Simulation summary

Calculations on a substitutional chlorine impurity at the selenium site in MgPb2S2Se [P3m1] (1 in 4) with r2SCAN meta-GGA yield a substitution energy of -0.22 eV.
Calculations on a substitutional gallium impurity at the aluminum site in LiCuAl2Se4 [I-42m] (1 in 8) with HSE06 hybrid DFT (remark: doubtful: it includes the strain energy of another functional's geometry) yield a substitution energy of 0.76 eV.
With PET-MAD-S 1.6 (machine-learned potential), we obtain for a substitutional germanium impurity at the tellurium site (next to 1 Ti and 2 Zr) in ZrTiTe4 [P2/m] (1 in 16) (remark: doubtful: it includes the strain energy of another functional's geometry) a substitution energy of 2.42 eV.
With MS-PBEl, we obtain for a substitutional tellurium impurity at the phosphorus site (4-fold site) in RbZn4P3 [R-3m] (1 in 12) (remark: doubtful: it includes the strain energy of another functional's geometry) a substitution energy of 0.08 eV.